According to vdW-DF-cx, the iridium telluride IrTe2 (P-3m1) has a net moment of 0.00 μB per atom. According to r²SCAN+rVV10, the ruthenium platinum antimonide RuPtSb6 (C2/m) has a bulk modulus of 103 GPa.